Calculated properties

compound & space group & system & method & result & lab value \\
\hline
sillenite-type Bi$_{12}$GeO$_{20}$ & - & cadmium at an interstitial site & r²SCAN, against HSE06's band edges & depth of the defect's deepest level from the nearer band edge 1.36 eV & - \\
Ag2 Ca1 & P6$_3$/mmc & - & r2SCAN & bulk modulus 61 GPa & - \\
Sr4PbAs4 & P-43n & (110) surface & r²SCAN+rVV10 & surface formation energy 0.89 J/m2 & - \\
Fe1 La17 O36 Sn6 & P1 & (001) facet & r2SCAN & surface formation energy 0.57 J/m2 & - \\
Hf1 O1 Ti2 & Cmmm & - & r2SCAN & modulus of elasticity in shear 108 GPa; modulus of elasticity in tension 264 GPa & - \\
MnFe4Ga & P3m1 & (02-21) surface & r2SCAN & surface formation energy 2.04 J/m2 & - \\
RhSn2 & Cmce & - & r²SCAN+rVV10 & modulus of elasticity in shear 54 GPa; modulus of elasticity in tension 141 GPa & - \\
Os3 W1 & P6$_3$/mmc & (10-10) facet & r²SCAN+rVV10 & work function φ 5.10 eV & - \\
MoTe2 & Pmn21 & (001) surface & r²SCAN+D4 & surface formation energy 0.15 J/m2 & - \\
InGeTe3 & P-31m & - & r²SCAN+rVV10 & ΔH$_f$ -0.26 eV atom⁻¹ & - \\
Ga3 Tb1 & P6$_3$/mmc & - & r2SCAN & average vacancy-set energy 1.15 eV & - \\
α-magnesium sesquicarbide & - & - & HSE06 & calculated minimum direct energy gap 3.54 eV; D$_{calc}$ 2.24 g/cm^3; energy relative to the most stable decomposition products 162 meV atom⁻¹ & density 2.204 g/cm³ (X-ray) \\